Computed values

| Formula | Method | Remark | 200 °C forward rate constant, log10(k/s⁻¹) | 300 °C forward rate constant, log10(k/s⁻¹) | 400 °C forward rate constant, log10(k/s⁻¹) | log10 of the site-normalized backward rate constant in s⁻¹ at unit coverages, 300 °C |
|---|---|---|---|---|---|---|
| surface reaction BN(ads) → B(ads) + N(ads) on Ru(10-15) | harmonic transition-state theory on r2SCAN+rVV10//rev-vdW-DF2 | the same calculation in rev-vdW-DF2 missed its lab check on barriers | -3.3 | -0.4 | 1.5 | -0.3 |
| AlHBr* dissociation to AlBr* + H* on the Al3Sc(111) surface exposing both Al and Sc | harmonic transition-state theory on r2SCAN+rVV10//rev-vdW-DF2 | the same calculation in rev-vdW-DF2 missed its lab check on barriers | 10.2 | 10.7 | 11.1 | 8.1 |